Simulation summary

Task: estimate the r²SCAN ΔSCF on r²SCAN+rVV10 geometries result for a surface Co atom (bonded to H and 7 Si, and to Al of the adsorbate; 0.4 Å below the adsorbate-free surface's top heavy atom) beside reacted AlHMe2 (split into CH3Al (on Co and Si), H (on Co and Si) and CH3 (on Si)) on clean CoSi2(111) surface with Si–Co–Si trilayer termination (adsorbed at a surface density of 0.91 × 10¹⁴ per cm²) (remark: its lab check passed, but had no case like this; its calibration, in a metal, may not carry over; other products may be lower).
Answer: BE(Co 2p3/2) relative to the Fermi edge with single-line experimental calibration 778.52 eV

Task: estimate the PBEsol ΔSCF on r²SCAN+rVV10 geometries result for a surface Co atom (bonded to 9 Co, and to Mo of the adsorbate; 0.2 Å below the adsorbate-free surface's top heavy atom) beside reacted MoCl5 (split into Cl4Mo (on Co) and Cl (on Co)) on clean Co(0001) (adsorbed at a surface density of 1.19 × 10¹⁴ per cm²) (remark: its lab check passed, but had no case like this; its calibration, in a metal, may not carry over; other products may be lower; about the mean of a spin-split line).
Answer: BE(Co 2p3/2) relative to the Fermi edge with single-line experimental calibration 778.60 eV